Q: What does HSE06-D3//r²SCAN+rVV10 give for SiMe3Cl adsorbed on β-Si3N4(10-10) with 4.5 NH2 and 4.5 NH per nm² (coverage 0.76 per nm², intact) (remark: not checked against measurements)?
A: The ΔE_ads (negative means binding) is -0.73 eV.

Q: What does RPBE-D3//r²SCAN+rVV10 give for EtOH adsorbed on a free monolayer of MoSe2 (coverage 0.66 per nm², intact) (remark: not checked against measurements)?
A: The ΔE_ads (negative means binding) is -0.30 eV.

Q: What does r²SCAN+rVV10//rev-vdW-DF2 give for Si-terminated PtSi(011) (axes b < a < c) with 10.1 Si per nm² preadsorbed plus adsorbed atomic F (1.58 nm² cell) (remark: the same calculation in rev-vdW-DF2 missed its lab check on clean surfaces)?
A: The binding energy to the surface (negative if bound) is -5.43 eV and the change in adsorbate binding energy from the clean surface (positive = weakened, negative = strengthened) is 0.28 eV.

Q: What does r²SCAN+rVV10//rev-vdW-DF2 give for Si2H6 adsorbed on Mo(321) precovered with 6.3 Br per nm² (1.11 nm² cell) (remark: the same calculation in rev-vdW-DF2 missed its lab check on clean surfaces; an adsorbed state may be short-lived; it may split as it lands)?
A: The binding energy to the surface (negative if bound) is -1.42 eV and the change in adsorbate binding energy from the clean surface (positive = weakened, negative = strengthened) is 1.75 eV.

Q: What does vdW-DF2 give for HCOOH(ads) on clean Cu(100) (coverage 0.99 per nm², intact) (remark: the same calculation in r2SCAN+rVV10 missed its lab check)?
A: The ΔE_ads (negative means binding) is -0.36 eV.

Q: What does RPBE//rev-vdW-DF2 give for SiH3N(CH3)2 adsorbed on Si-terminated NbSi2(10-12) precovered with 9.1 Cl per nm² (1.53 nm² cell) (remark: the same calculation in rev-vdW-DF2 missed its lab check on clean surfaces; the surface itself rearranges; an adsorbed state may be short-lived; the layer has a lower arrangement that the search missed; the search may have missed a lower arrangement of the layer; may include a further rebuilding of the surface)?
A: The binding energy to the surface (negative if bound) is 0.30 eV.

Q: What does ωB97M-V//r²SCAN+rVV10 give for ZrCl4 on Ge(110) terminated by one H atom per surface Ge atom (coverage 0.74 per nm², intact) (remark: not checked against measurements)?
A: The ΔE_ads (negative means binding) is -0.47 eV.

Task: estimate the optB88-vdW//rev-vdW-DF2 result for WOCl4 adsorbed on Si-terminated tetragonal WSi2(112) precovered with 18.5 W per nm² (1.24 nm² cell) (remark: the same calculation in rev-vdW-DF2 missed its lab check on clean surfaces; an adsorbed state may be short-lived; it may split as it lands; the layer is metastable).
Answer: binding energy to the surface (negative if bound) -7.20 eV

Q: What does optB88-vdW//rev-vdW-DF2 give for RuO4 adsorbed on Ru/Si-terminated CsCl-type RuSi(110) precovered with 4.1 N(CH3)2 per nm² (0.97 nm² cell) (remark: the same calculation in rev-vdW-DF2 missed its lab check on clean surfaces; the surface itself rearranges; the layer rearranges into a higher form than its reference, and a lower one may exist; an adsorbed state may be short-lived)?
A: The binding energy to the surface (negative if bound) is -4.84 eV and the change in adsorbate binding energy from the clean surface (positive = weakened, negative = strengthened) is 0.41 eV.

Q: What does optB88-vdW//rev-vdW-DF2 give for BH3 on Me-amd-precovered Ru(0001) (3.1 Me-amd/nm²) (1.59 nm² cell, Me-amd: N,N'-dimethylacetamidinate) (remark: the same calculation in rev-vdW-DF2 missed its lab check on clean surfaces)?
A: The binding energy to the surface (negative if bound) is -2.44 eV.

Q: What does rev-vdW-DF2 give for an adsorbed Cl atom on the Si-terminated Mo3Si(110) surface precovered with 11.8 N atoms/nm² (1.35 nm² cell) (remark: this method missed its lab check on clean surfaces; the surface itself rearranges; the layer rearranges into a higher form than its reference, and a lower one may exist; the layer has a lower arrangement that the search missed; may include a further rebuilding of the surface)?
A: The binding energy to the surface (negative if bound) is -4.46 eV and the change in adsorbate binding energy from the clean surface (positive = weakened, negative = strengthened) is -1.11 eV.

Task: estimate the r²SCAN+rVV10 result for SiMe3(NHSiMe3) adsorbed on α-cristobalite SiO2(101) with 4.9 F per nm² (coverage 0.61 per nm², intact) (remark: not checked against measurements).
Answer: ΔE_ads (negative means binding) -0.60 eV

Q: What does ωB97M-V//r²SCAN+rVV10 give for W(NtBu)2(NMe2)2 adsorbed on bare AlN(10-10) (coverage 0.59 per nm², intact) (remark: not checked against measurements; at best metastable, as a reacted form is lower in r2SCAN+rVV10)?
A: The ΔE_ads (negative means binding) is -5.23 eV.

Task: estimate the ωB97M-V//r²SCAN+rVV10 result for HfCp2Cl2 adsorbed on hydroxylated monoclinic ZrO2(-111), with 4.5 bridging OH per nm² (coverage 0.75 per nm², intact) (remark: not checked against measurements; partly dissociated, with a bond stretched by over 18%; at best metastable, as a reacted form is lower in r2SCAN+rVV10; a bond of the surface opens).
Answer: ΔE_ads (negative means binding) -1.92 eV

Task: estimate the ωB97M-V//r²SCAN+rVV10 result for SiH(NMe2)3 adsorbed on GaN(0001), with OH on three in four of the top Ga atoms and H2O on the rest (coverage 0.95 per nm², intact) (remark: not checked against measurements; the slab has an unscreened polarization field; the surface is metastable, as it has a lower form).
Answer: ΔE_ads (negative means binding) -0.71 eV

Q: What does r²SCAN+rVV10//rev-vdW-DF2 give for Ir(acac)3 adsorbed on Ir(211) precovered with 5.5 NH per nm² (1.82 nm² cell, acac: acetylacetonate) (remark: the same calculation in rev-vdW-DF2 missed its lab check on clean surfaces; the layer rearranges into a higher form than its reference, and a lower one may exist; the search may have missed a lower arrangement of the layer)?
A: The binding energy to the surface (negative if bound) is -2.04 eV and the change in adsorbate binding energy from the clean surface (positive = weakened, negative = strengthened) is 1.95 eV.

Task: estimate the r²SCAN+rVV10//rev-vdW-DF2 result for cyclo-CH2CH2CH2CH2CH2CH2 adsorbed on the Si/Ti-terminated Ti5Si3(0001) surface (remark: the same calculation in rev-vdW-DF2 missed its lab check; run without spin, with rev-vdW-DF2's change with spin added; the program warned about an electronic state).
Answer: binding energy to the surface (negative if bound) -0.72 eV and formation energy relative to CH4(g) and H2(g) 3.62 eV

Task: estimate the r²SCAN+rVV10//rev-vdW-DF2 result for SiH2Cl2 adsorbed on Ni-terminated δ-Ni2Si(100) (axes b < a < c) precovered with 22.9 Ni per nm² (1.05 nm² cell) (remark: the same calculation in rev-vdW-DF2 missed its lab check on clean surfaces; may include the slab's own magnetism; an adsorbed state may be short-lived; it may split as it lands).
Answer: binding energy to the surface (negative if bound) -1.13 eV

Q: What does rev-vdW-DF2//r²SCAN+rVV10 give for SiHCl3 on the (0001) face of hydroxylated hexagonal La2O3 with 10.0 OH/nm² (coverage 0.83 per nm², intact) (remark: not checked against measurements; one of several forms of this termination; the surface is metastable, as it has a lower form; at best metastable, as a reacted form is lower in r2SCAN+rVV10)?
A: The ΔE_ads (negative means binding) is -1.88 eV.

Q: What does r²SCAN+rVV10//rev-vdW-DF2 give for cyclo-CH(SiI3)CHCHCHCH adsorbed on the Co/Si-terminated CoSi2(110) surface (remark: the same calculation in rev-vdW-DF2 missed its lab check)?
A: The binding energy to the surface (negative if bound) is -2.03 eV and the formation energy referenced to gas-phase HI, SiH4, CH4 and H2 is 2.47 eV.

Task: estimate the rev-vdW-DF2//r²SCAN+rVV10 result for Hf(NEtMe)4 adsorbed on bare Si0.5Ge0.5(100), with buckled dimers (p(2×2)) (coverage 0.41 per nm², intact) (remark: the same calculation in r2SCAN+rVV10 missed its lab check; one random arrangement of the alloy).
Answer: ΔE_ads (negative means binding) -3.19 eV

Task: estimate the r²SCAN+rVV10 result for NH2 on hydroxyl-covered rutile SnO2 (110) with μ1-OH and bridging OH densities of 4.7 and 4.7 nm⁻², respectively (coverage 0.78 per nm², intact) (remark: not checked against measurements; depends on the slab's thickness; at best metastable, as a reacted form is lower in r2SCAN+rVV10).
Answer: ΔE_ads (negative means binding) -0.46 eV

Q: What does HSE06-D3//r²SCAN+rVV10 give for Ru(EtCp)2 adsorbed on fluorinated bixbyite Y2O3(111), with 3.1 bridging F per nm² (coverage 0.52 per nm², intact) (remark: not checked against measurements)?
A: The ΔE_ads (negative means binding) is -1.58 eV.

Q: What does ωB97M-V//r²SCAN+rVV10 give for ZrCp(NMe2)3 adsorbed on hydroxylated β-Ga2O3(010), with 5.8 terminal OH and 5.8 bridging OH per nm² (coverage 0.73 per nm², intact) (remark: not checked against measurements)?
A: The ΔE_ads (negative means binding) is -1.27 eV.

Q: What does r²SCAN+rVV10//rev-vdW-DF2 give for Rh(hfac)(CO)2 adsorbed on Rh(211) precovered with 5.6 O per nm² (1.78 nm² cell, hfac: hexafluoroacetylacetonate) (remark: the same calculation in rev-vdW-DF2 missed its lab check on clean surfaces; the slab's lower magnetic state isn't used)?
A: The binding energy to the surface (negative if bound) is -2.75 eV.

Task: estimate the r²SCAN+rVV10//rev-vdW-DF2 result for Al(N(CH3)2)2(hfac) adsorbed on Al/Cu-terminated η2-CuAl(001) (axes b < c < a) (hfac: hexafluoroacetylacetonate) (remark: the same calculation in rev-vdW-DF2 missed its lab check).
Answer: binding energy to the surface (negative if bound) -4.14 eV and formation energy relative to Al(s), CH4(g), NH3(g), H2O(g), HF(g) and H2(g) 8.29 eV

Q: What does r²SCAN+rVV10//rev-vdW-DF2 give for SiCl2I2 adsorbed on Si-terminated Mo5Si3(110) (remark: the same calculation in rev-vdW-DF2 missed its lab check)?
A: The binding energy to the surface (negative if bound) is -0.75 eV and the formation energy referenced to gas-phase HCl, SiH4, HI and H2 is -3.74 eV.

Task: estimate the r²SCAN+rVV10 result for Ti(OiPr)4 adsorbed on bare Pt(111) (coverage 0.60 per nm², intact) (remark: this method missed its lab check; the program warned about an electronic state).
Answer: ΔE_ads (negative means binding) -2.59 eV

Task: estimate the r²SCAN+rVV10//rev-vdW-DF2 result for atomic Cl adsorbed on Si-terminated MnP-type RhSi(011) (axes b < a < c) precovered with 4.4 CH2CHCH2 per nm² (1.58 nm² cell) (remark: the same calculation in rev-vdW-DF2 missed its lab check on clean surfaces; the layer rearranges into a higher form than its reference, and a lower one may exist).
Answer: binding energy to the surface (negative if bound) -3.00 eV and change in adsorbate binding energy from the clean surface (positive = weakened, negative = strengthened) 0.73 eV

Task: estimate the RPBE-D3//r²SCAN+rVV10 result for atomic N adsorbed on GaAs(100)-(2×2), ending in As dimers with one H each (coverage 0.78 per nm²) (remark: not checked against measurements; at best metastable, as a reacted form is lower in r2SCAN+rVV10; a bond of the surface opens).
Answer: ΔE_ads (negative means binding) -3.81 eV and adsorption energy with respect to 1/2 N2(g) 1.25 eV

Task: estimate the r²SCAN+rVV10 result for MoCl5 adsorbed on hydroxylated wurtzite ZnO(0001) with 5.6 bridging OH per nm² (coverage 0.92 per nm², intact) (remark: not checked against measurements; partly dissociated, with a bond stretched by over 18%; the slab has an unscreened polarization field; at best metastable, as a reacted form is lower in r2SCAN+rVV10; a bond of the surface opens).
Answer: ΔE_ads (negative means binding) -4.82 eV

Task: estimate the r²SCAN+rVV10//rev-vdW-DF2 result for atomic Cl adsorbed on Si-terminated TaSi2(10-12) precovered with 5.9 Si per nm² (1.53 nm² cell) (remark: the same calculation in rev-vdW-DF2 missed its lab check on clean surfaces; the search may have missed a lower arrangement of the layer).
Answer: binding energy to the surface (negative if bound) -3.53 eV and change in adsorbate binding energy from the clean surface (positive = weakened, negative = strengthened) 0.20 eV